Sn3S2Se4 in R3, 2D form, thickness 1 layer by DFT-PBE -> calculated electronic band gap 0.93 eV
ScBi2SbTe6 in Cm, sheet, 1 layer by DFT-HSE06 -> calculated electronic band gap 1.48 eV